*AlH₂F → *AlHF + *H over Rh(111); harmonic transition-state theory on optB88-vdW//rev-vdW-DF2 (remark: the same calculation in rev-vdW-DF2 missed its lab check on barriers; a bond is so stretched that an adsorbate may be little more than its pieces); log10 of the reverse rate coefficient in s⁻¹ per surface site at 300 °C, for unit coverages of the reacting species 12.7
W(OH)F₄* → WOF₄* + H* on the Si-terminated tetragonal WSi₂(112) surface; harmonic transition-state theory on optB88-vdW//rev-vdW-DF2 (remark: the same calculation in rev-vdW-DF2 missed its lab check on barriers; a lower minimum than the products' lies just after the saddle); log10 of the reverse rate coefficient in s⁻¹ per surface site at 300 °C, for unit coverages of the reacting species 1.2
the reaction hfac* → CF3C(O)CC(CF3)O* + H* on Al-terminated θ-CuAl2(001), hfac: hexafluoroacetylacetonate; harmonic transition-state theory on RPBE//rev-vdW-DF2 (remark: the saddle has no imaginary mode on a rigid slab; the surface itself rearranges; a much lower path may exist); log10 of the reverse rate coefficient in s⁻¹ per surface site at 300 °C, for unit coverages of the reacting species 1.7
surface reaction Al(CH₃CH(CH₂)CH₃)2(ads) + Ti(CH₃)Cl₃(ads) → Al(CH₃CH(CH₂)CH₃)2Cl(ads) + Ti(CH₃)Cl₂(ads) on Al-terminated γ-TiAl(110); harmonic transition-state theory on r2SCAN+rVV10//rev-vdW-DF2 (remark: the same calculation in rev-vdW-DF2 missed its lab check on barriers; the energy of spin polarization is rev-vdW-DF2's; only an estimate, as no saddle converged; the slab's lower magnetic state isn't used); log10 of the reverse rate coefficient in s⁻¹ per surface site at 300 °C, for unit coverages of the reacting species 11.4